SCAN+rVV10 run on SbN2Se2 [C2/m, #12] finished: D(E) averaged from about 0.4 eV below to about 0.4 eV above E_F = 0.318 states/eV per atom
BLYP run on ScAlRh2 [Immm, #71] finished: D(E) averaged from about 0.4 eV below to about 0.4 eV above E_F = 0.251 states/eV per atom
SOGGA run on Ta3Mo3Al2C4 [P-3m1, #164] finished: D(E) averaged from about 0.4 eV below to about 0.4 eV above E_F = 0.455 states/eV per atom
optPBE-vdW run on AgAl5 [C2/m, #12] finished: D(E) averaged from about 0.4 eV below to about 0.4 eV above E_F = 0.387 states/eV per atom
vdW-DF-cx run on In3Se2 [C2/m, #12] finished: D(E) averaged from about 0.4 eV below to about 0.4 eV above E_F = 0.272 states/eV per atom
r²SCAN run on Nb6RuAlC4 [P-6m2, #187] finished: D(E) averaged from about 0.4 eV below to about 0.4 eV above E_F = 0.439 states/eV per atom
r²SCAN run on Pt3Ag2 [C2/m, #12] finished: D(E) averaged from about 0.4 eV below to about 0.4 eV above E_F = 0.747 states/eV per atom
HSE06 run on Ga3AlSb3N [Pmm2] finished: D(E) averaged from about 0.4 eV below to about 0.4 eV above E_F = 0.090 states/eV per atom
PBEsol run on Sr4ZnAu [P4/mmm] finished: D(E) averaged from about 0.4 eV below to about 0.4 eV above E_F = 1.117 states/eV per atom
HSE12 run on HfNb5Pd2 [Immm, #71] finished: D(E) averaged from about 0.4 eV below to about 0.4 eV above E_F = 0.740 states/eV per atom
PBEsol run on Pd3PtAu2In6 [Immm, #71] finished: D(E) averaged from about 0.4 eV below to about 0.4 eV above E_F = 0.290 states/eV per atom, ω_max(Γ) of the simulation cell = 158.9 cm^-1, E_mix (ref. PdPtIn2 and PdAuIn2, both Fm-3m) = -5.393 meV per atom
r²SCAN run on ZrTaB4 [P6/mmm, #191], 1/1 SL finished: D(E) averaged from about 0.4 eV below to about 0.4 eV above E_F = 0.223 states/eV per atom, intraband plasma frequency ω_p (isotropic average) = 7.408 eV, ω_p (basal plane) = 7.597 eV, ħω_p,c = 7.013 eV, ρ × λ (directional average) = 8.941 10⁻¹⁶ Ω m², in-plane ρ_0 × λ (⊥ c) = 8.537 10⁻¹⁶ Ω m²
AM05 run on VZn2Ga [C2/m, #12] finished: D(E) averaged from about 0.4 eV below to about 0.4 eV above E_F = 0.433 states/eV per atom
HSE06 run on indium(III) antimonide-IV [Cmcm, #63] finished: D(E) averaged from about 0.4 eV below to about 0.4 eV above E_F = 0.300 states/eV per atom
optB86b-vdW run on TiNi2Al [I4/mmm] finished: D(E) averaged from about 0.4 eV below to about 0.4 eV above E_F = 0.780 states/eV per atom
LAK run on NiPdZn2As2 [P-4m2, #115] finished: D(E) averaged from about 0.4 eV below to about 0.4 eV above E_F = 0.316 states/eV per atom
vdW-DF-cx run on ordered ZrIn0.5Al0.5 [P4/mmm, #123] finished: D(E) averaged from about 0.4 eV below to about 0.4 eV above E_F = 0.664 states/eV per atom
LDA run on silicon(IV) selenide (SiSe2) [Pa-3, #205] finished: D(E) averaged from about 0.4 eV below to about 0.4 eV above E_F = 0.433 states/eV per atom
optB88-vdW run on ordered TaSe0.75S1.25 [P3m1, #156] finished: D(E) averaged from about 0.4 eV below to about 0.4 eV above E_F = 0.493 states/eV per atom
r²SCAN run on YCo2P2 [Fmmm, #69] finished: D(E) averaged from about 0.4 eV below to about 0.4 eV above E_F = 0.339 states/eV per atom, spin polarization near E_F = 3.46 %, largest local magnetic moment (spin contribution) = 0.850 μ_B
rVV10 run on TiFeCoSi [I-4m2, #119] finished: D(E) averaged from about 0.4 eV below to about 0.4 eV above E_F = 0.528 states/eV per atom, spin polarization near E_F = 72.77 %, largest local magnetic moment (spin contribution) = 0.584 μ_B
HISS run on AuZnAl4 [I4_1/amd, #141], in the NiZnAl4 lattice finished: D(E) averaged from about 0.4 eV below to about 0.4 eV above E_F = 0.176 states/eV per atom
PBEsol run on Sn5ZnS3Se3 [R3, #146], in the Cd5ZnS3Se3 lattice finished: D(E) averaged from about 0.4 eV below to about 0.4 eV above E_F = 0.341 states/eV per atom
LDA run on Fe2Al [P-3m1, #164] finished: D(E) averaged from about 0.4 eV below to about 0.4 eV above E_F = 0.629 states/eV per atom, spin polarization near E_F = -14.49 %, largest local magnetic moment (spin contribution) = 2.154 μ_B